{"formula": "Th2Al2C3", "sg": "Pnnm", "case": "(010) surface, 17.3 Å film", "xc": "DFT-r2SCAN", "electron work function [eV]": 3.0}
{"formula": "tetragonal Ti2Mo2N3", "sg": "No. 139", "case": "(100) surface plane, 8.4-Å-thick slab", "xc": "vdW-DF3-opt1", "electron work function [eV]": 3.7}
{"formula": "monoclinic W2Ga2Al7", "sg": "No. 12", "case": "(010) surface plane, 4.1-Å-thick slab", "xc": "rMS-RPBEl", "electron work function [eV]": 3.9}
{"formula": "monoclinic Ca5Au2", "sg": "No. 15", "case": "(001) surface plane, 11.4-Å-thick slab", "xc": "DFT-r2SCAN", "electron work function [eV]": 2.9}
{"formula": "NiCuAl", "sg": "I4mm", "case": "(110) surface, 4.1 Å film", "xc": "DFT-r2SCAN", "electron work function [eV]": 4.7}
{"formula": "orthorhombic Hf2TaMoSi2", "sg": "No. 31", "case": "(100) surface plane, 5.3-Å-thick slab", "xc": "EV93", "electron work function [eV]": 3.4}
{"formula": "tetragonal Sc5AuCu4", "sg": "No. 123", "case": "(110) surface plane, 9.2-Å-thick slab", "xc": "DFT-PBEsol", "electron work function [eV]": 3.6}
{"formula": "Au8Sb", "sg": "I4/mmm", "case": "(100) surface, 8.9 Å film", "xc": "r2SCAN+SOC", "electron work function [eV]": 5.0}
{"formula": "tetragonal Sr3Au2Sn", "sg": "No. 123", "case": "(101) surface plane, 3.6-Å-thick slab", "xc": "DFT-r2SCAN", "electron work function [eV]": 2.8}
{"formula": "tetragonal Cd2SeTe", "sg": "No. 129", "case": "(100) surface plane, 6.3-Å-thick slab", "xc": "DFT-r2SCAN", "electron work function [eV]": 4.9}
{"formula": "monoclinic PtPd3Se8", "sg": "No. 12", "case": "nanosheet, 2-layer slab", "xc": "rVV10", "electron work function [eV]": 5.2}
{"formula": "rhombohedral CoO2", "sg": "No. 166", "case": "nanosheet, 2-layer slab", "xc": "rVV10", "electron work function [eV]": 7.8}
{"formula": "EuRu2As2", "case": "(101)-oriented slab, ~8 Å thick, outermost As replaced by Sb", "xc": "DFT-r2SCAN", "electron work function [eV]": 4.6}
{"formula": "tetragonal LaCoGeN", "sg": "No. 129", "case": "(100) surface plane, 9.6-Å-thick slab", "xc": "DFT-HSE06", "electron work function [eV]": 3.0}
{"formula": "YAu4Zn3", "sg": "R-3m", "case": "(10-10) surface, 6.4 Å film", "xc": "N12", "electron work function [eV]": 3.8}
{"formula": "Nb3MoRu2", "sg": "Cmmm", "case": "(010) surface, 13.4 Å film", "xc": "DFT-HSE06", "electron work function [eV]": 4.5}
{"formula": "Ag2In", "sg": "Pnma", "case": "(010) surface, 6.3 Å film", "xc": "HISS", "electron work function [eV]": 4.0}
{"formula": "tetragonal Sr2NiH5", "sg": "No. 107", "case": "(100) surface plane, 10.3-Å-thick slab", "xc": "DFT-HSE06", "electron work function [eV]": 2.3}
{"formula": "W2MoN3", "sg": "P-6m2", "case": "(11-20) surface, 4.3 Å film", "xc": "DFT-PBEsol", "electron work function [eV]": 4.4}
{"formula": "Sc2In2GaN5", "sg": "C2/m", "case": "(100) surface, 4.6 Å film", "xc": "r2SCAN+SOC", "remark": "doubtful", "electron work function [eV]": 4.8}
{"formula": "CaNi2Ga2", "case": "(100) film, about 8 Å thick, with Sr for the outermost Ca", "xc": "HISS", "electron work function [eV]": 3.6}
{"formula": "tetragonal MnRh2Sb", "sg": "No. 139", "case": "(100) surface plane, 6.1-Å-thick slab", "xc": "DFT-r2SCAN", "electron work function [eV]": 4.4}
{"formula": "La8Ag2Al", "sg": "C2/m", "case": "(110) surface, 4.9 Å film", "xc": "DFT-PBEsol", "electron work function [eV]": 3.0}
{"formula": "Sc4InAl", "case": "(11-20)-oriented slab, ca. 7 Å thick", "xc": "DFT-r2SCAN", "electron work function [eV]": 3.9}
{"formula": "MgAg3ZnGa", "sg": "P21/m", "case": "(100) surface, 22.2 Å film", "xc": "r2SCAN+SOC", "electron work function [eV]": 4.1}
{"formula": "monoclinic Ba4Sr3Ca2", "sg": "No. 12", "case": "(010) surface plane, 10.0-Å-thick slab", "xc": "DFT-PBEsol", "electron work function [eV]": 2.6}
{"formula": "tetragonal Ti2Mo", "sg": "No. 139", "case": "(001) surface plane, 14.1-Å-thick slab", "xc": "DFT-HSE06", "electron work function [eV]": 3.4}
{"formula": "TaIr8", "sg": "I4/mmm", "case": "(110) surface, 11.6 Å film", "xc": "MS-PBEl", "electron work function [eV]": 5.2}
{"formula": "HfCrAl4", "sg": "Pmma", "case": "(001) surface, 19.7 Å film", "xc": "HSE12", "remark": "doubtful", "electron work function [eV]": 4.1}
{"formula": "Sc3VRu4", "sg": "P4/mmm", "case": "(110) surface, 4.4 Å film", "xc": "DFT-r2SCAN", "electron work function [eV]": 3.2}
{"formula": "NiSi", "case": "(001)-oriented slab, ~8 Å thick, outermost Ni replaced by Ti", "xc": "DFT-r2SCAN", "electron work function [eV]": 4.4}
{"formula": "tetragonal NbRu5Si4", "sg": "No. 123", "case": "(110) surface plane, 4.1-Å-thick slab", "xc": "DFT-r2SCAN", "electron work function [eV]": 4.7}